Task: estimate the DFT-HSE06 result for Ga4AlN2AsP2 [Pm] (remark: doubtful: it includes the strain energy of another functional's geometry).
Answer: mixing enthalpy with respect to R3m Ga₄AlN₂P₃ and R3m Ga₄AlN₂As₃ 5.034 meV atom⁻¹

Task: estimate the DFT-r2SCAN result for monoclinic SrYAuSe₃ [P2₁/m, #11].
Answer: formation energy per atom -1.7 eV/atom

Q: What does DFT (LDA) give for monoclinic RhNbO₄ (010) [P2/c, #13] (17.1-Å-thick slab)?
A: The EA is 6.2 eV.

Task: estimate the DFT-r2SCAN result for a neutral W interstitial in TaWMoP3 [R3] (24-atom cell).
Answer: largest displacement magnitude among host-lattice atoms 1.879 Å